DFT results

r2SCAN meta-GGA run on Nb₂CSn MAX phase, boron incorporated on the carbon sublattice, 1 in 8 finished: energy of substitution = 0.12 eV